First-principles data

| Formula | Space group | Method | Reflectance (450 nm) [%] | Reflectance (550 nm) [%] | Reflectance (633 nm) [%] | Reflectance (650 nm) [%] |
|---|---|---|---|---|---|---|
| HfIrAl | No. 63 | r²SCAN | 41 | 44 | 47 | 47 |
| LaCu3Ni4O12 | No. 204 | r2SCAN+U | 27 | 25 | 35 | 34 |